DFT results

At the r2SCAN+rVV10 level, hexagonal BiPdSr (space group No. 187) shows an optical dielectric constant (real part, 633 nm) of 9.7 and an imaginary part of the dielectric function at 633 nm of 2.7.

According to DFT (r2SCAN), CaZnSi2 (space group Cmcm) has a zz component of the Ca electric-field-gradient tensor in its principal axis system of -0.88 ×10²¹ V/m², an asymmetry parameter η of the Ca EFG tensor of 0.09, an absolute value of the nuclear quadrupole coupling constant of calcium of 0.873 MHz, a highest Ca NQR frequency of 0.187 MHz, a zz component of the Zn electric-field-gradient tensor in its principal axis system of -2.28 ×10²¹ V/m² and an asymmetry parameter η of the Zn EFG tensor of 0.36.

According to DFT (r2SCAN), cubic HfS8Sc6 (space group No. 225) has a scandium 3d density of states at the Fermi energy per eV per scandium atom of 0.80, a hafnium 5d density of states at the Fermi energy per eV per hafnium atom of 1.35 and a sulfur 3p density of states at the Fermi energy per eV per sulfur atom of 0.074.

According to DFT (r2SCAN), orthorhombic FNaNb6O15 (space group No. 38) has an energy separation between the two highest valence bands of 0.04 eV.

At the DFT (r2SCAN) level, trigonal Sc2CH2 (space group No. 164) shows a zz component of the Sc electric-field-gradient tensor in its principal axis system of 0.66 ×10²¹ V/m², an asymmetry parameter η of the Sc EFG tensor of 0.00, an absolute value of the nuclear quadrupole coupling constant of scandium of 3.51 MHz, a highest Sc NQR frequency of 0.752 MHz, a zz component of the C electric-field-gradient tensor in its principal axis system of 0.65 ×10²¹ V/m² and an asymmetry parameter η of the C EFG tensor of 0.00.

According to r2SCAN shifted to the HSE06 gap + SOC, BaSrCdBiAs (space group Cmc21) has a long-wavelength index of refraction of 3.43, an optical dielectric constant of 11.7, a refractive index at 589 nm of 3.95, an optical anisotropy Δn in the long-wavelength limit of 0.207, a birefringence value (Δn) at λ = 589 nm of 0.322 and a photon energy at which the direct absorption coefficient reaches 1 μm⁻¹ of 0.60 eV.

According to r2SCAN+U, monoclinic O6ThV2 (space group No. 12) has an avg. spin mag. moment per V (own + induced) of 1 μB.

According to DFT (r2SCAN), LiHgPO4 (space group I-4) has an electron density-of-states effective mass of 0.64 m_0, an electron effective density of states (Nc) at 300 K of 1.3e+19 cm⁻³, a valence-band hole effective mass of 7.4 m_0, a DOS effective mass m*_DOS (holes) of 22 m_0, a N_v at 300 K of 2.5e+21 cm⁻³ and an energy separation between the two highest valence bands of 0.27 eV.

According to DFT (r2SCAN), orthorhombic AlLaMgPt (space group No. 38) has a plasma energy of 3.23 eV, an RMS Fermi velocity of 4.11 ×10⁵ m/s, a λ × ρ_0 of 20.5 ×10⁻¹⁶ Ω m², a minimum plasma frequency of 3.04 eV, a largest principal value of ω_p of 3.55 eV and a resistivity scaling figure of merit ρλ for the best axis of 17.9 ×10⁻¹⁶ Ω m².

At the DFT (r2SCAN) level, orthorhombic Al3GaNiY (space group No. 63) shows a plasma energy of 4.42 eV, an RMS Fermi velocity of 6.14 ×10⁵ m/s, a λ × ρ_0 of 16.7 ×10⁻¹⁶ Ω m², a minimum plasma frequency of 2.98 eV, a largest principal value of ω_p of 5.01 eV and a resistivity scaling figure of merit ρλ for the best axis of 13.0 ×10⁻¹⁶ Ω m².

At the DFT (r2SCAN) level, Hf6RhZn5 (space group Immm) shows a ρλ figure of merit along the worst transport axis of 32.8 ×10⁻¹⁶ Ω m².

According to r2SCAN+U+rVV10, cubic Br6MnNiRb2 (space group No. 225) has a net magnetization of 0.12 T.

At the DFT (r2SCAN) level, Sr2PtGa (space group P21/m) shows a total spin moment (SOC included) of 0.31 μB per formula unit.

At the r2SCAN+U level, triclinic Co2O5Sr2 (space group No. 1) shows a magnetic moment per atom of 0.11 μB/atom.

According to DFT (r2SCAN), Hf2Ni (space group I4/mcm) has a C11 of 187 GPa, a C12 of 164 GPa, a C13 of 95.1 GPa, a C33 of 182 GPa, a C44 of 24.2 GPa and a C66 of 17.7 GPa.

According to DFT (r2SCAN), cubic Fe5Nb (space group No. 216) has an optical dielectric constant (real part, 633 nm) of -2.0 and an imaginary part of the dielectric function at 633 nm of 33.

At the DFT (r2SCAN) level, triclinic BaC2O4 (space group No. 2) shows a conduction-band effective mass of 5.00 m_0.

According to DFT (r2SCAN), Ca4Zn2Ga (space group R-3m) has an average QTAIM charge of Ca of 1.24 e, an average QTAIM charge of Zn of -1.69 e and an average QTAIM charge of Ga of -1.58 e.

According to DFT (r2SCAN), RaGa2O4 (space group P6322) has an electron mass m* in the basal (ab) plane of 0.34 m_0 and an effective electron mass in the c direction of 0.37 m_0.

At the DFT (r2SCAN) level, Ba6Ag5In (space group Immm) shows an electron occupation of the 5p subshell per barium atom of 6.0, a mean energy of the filled barium 5p states measured from the Fermi level of -14.31 eV, an electron occupation of the 4d subshell per silver atom of 9.9, a mean energy of the filled silver 4d states measured from the Fermi level of -4.79 eV, an electron occupation of the 5s subshell per indium atom of 1.7 and a mean energy of the filled indium 5s states measured from the Fermi level of -4.99 eV.

At the DFT (r2SCAN) level, tetragonal CCuNiY2 (space group No. 123) shows an imaginary part of the interband dielectric function at 3 eV of 8.9 and an imaginary part of the interband dielectric function at 5 eV of 6.5.

According to r2SCAN+U+rVV10, tetragonal AgI4LiMn (space group No. 82) has an electron density-of-states effective mass of 0.49 m_0, an electron effective density of states (Nc) at 300 K of 8.6e+18 cm⁻³, an energy offset of the next same-spin conduction band of 0.05 eV, an energy separation to the opposite-spin conduction band minimum of 0.08 eV, a valence-band hole effective mass of 1.3 m_0 and a DOS effective mass m*_DOS (holes) of 1.9 m_0.

According to DFT (r2SCAN), tetragonal AgCu2S4Ti (space group No. 121) has a magnetic moment per atom of 0.10 μB/atom.

At the DFT (r2SCAN) level, orthorhombic B5GaNi12 (space group No. 71) shows an optical dielectric constant (real part, 633 nm) of -6.4 and an imaginary part of the dielectric function at 633 nm of 22.